Calculated properties

formula & system & functional & remark & transition-state level, with the zero of energy at the separated reactants [eV] & Ea from the adsorbed state [eV] \\
\hline
OH-terminated amorphous HfO2 (6.7 OH nm⁻²) & reaction O-[C2H6ClSi]* + HfCl4 → O-HfCl3* + [C2H6ClSi]Cl at a full inhibitor layer of dichlorodimethylsilane (bound by SiMe2Cl2 + H* → SiC2H6Cl* + HCl; 3.3 per nm²), less one molecule per cell,, 1.19 nm² cell & rev-vdW-DF2//r²SCAN+rVV10 & not checked against measurements; an unconfirmed saddle; one patch of a glass that a learned potential made & 0.80 & 1.68 \\